Simulation summary

Crystal, Space group, Method, Result
Fe-Co-Pt compound Fe₃Co₃Pt₂, Fmmm, DFT-PBEsol, cell parameter a 7.253 angstrom; unit-cell parameter b 7.290 angstrom; c-axis lattice parameter 7.291 angstrom; mass per unit volume 12.66 g/cm^3; mean NN distance 2.571 angstrom; shortest Fe–neighbor distance in the first coordination shell 2.571 angstrom
Re-Pt-Cu compound Re₃Pt₁₂Cu, P4/mmm, SevenNet-0 (machine-learned potential), B0 266 GPa
lanthanum ruthenium iron silicide La₂RuFeSi₄, Amm2, AM05, electronic density of states near the Fermi level (within about 0.2 eV) 0.551 states/eV per atom
lanthanum gold scandium oxide LaAu₂ScO₄, C2/m, DFT (r2SCAN), ΔHf -2.4 eV atom⁻¹